Calculated properties

Sr2SiS4 (Fd-3m); DFT-r2SCAN; E_form -1.55 eV atom⁻¹
MnBaP2 (Amm2); DFT-r2SCAN; magnetic moment per atom 0.00 μB per atom
NbCsBr6 (C2/c); DFT-HSE06; calculated energy gap 2.38 eV
Li2FeAlO4 (P2/m); r2SCAN+U; E_form -2.46 eV atom⁻¹
Mn3Zn (Pm-3n); DFT-PBE; average volume per atom 12.2 Å^3/atom
WK2Se4 (Fd-3m); DFT-r2SCAN; D_calc 1.70 g/cm3; E_hull (compound itself excluded from the hull) 121 meV per atom; atomisation energy per atom 3.68 eV atom⁻¹
Fe2Mg2O5 (Cmcm); r2SCAN+rVV10; largest atomic magnetic moment 3.80 μ_B; saturation magnetization 0.00 T; ferromagnetic stabilization energy relative to the lowest competing magnetic order -78 meV per magnetic atom
NaLaScNbO6 (C2/m); DFT-r2SCAN; E_form -3.31 eV atom⁻¹
BeNi3Mg2 (R-3m); DFT-r2SCAN; D_calc 5.27 g/cm3; E_hull (compound itself excluded from the hull) 30 meV per atom; atomisation energy per atom 3.75 eV atom⁻¹; Fermi-level density of states 0.57 per eV per atom
Li2CaHfO4 (I-4m2); DFT-r2SCAN; average volume per atom 11.7 Å^3/atom
SnAuCs2 (P-4m2); DFT-r2SCAN; E_hull (compound itself excluded from the hull) 36 meV per atom
Cs4EuSi2Te6 (P1); DFT-PBE; D_calc 4.39 g/cm3; E_hull (compound itself excluded from the hull) 23 meV per atom; atomisation energy per atom 3.06 eV atom⁻¹